| Crystal | Method | Longest C-O bond length within the adsorbate [Å] | O-Si bond length within the adsorbate [Å] | Longest Si-I bond length within the adsorbate [Å] |
|---|---|---|---|---|
| SiI2OC(CH3)(CHC(CH3)(O)) adsorbed on Ni/Si-terminated NiSi(010) (axes b < a < c) | rev-vdW-DF2 | 1.44 | 1.66 | 2.58 |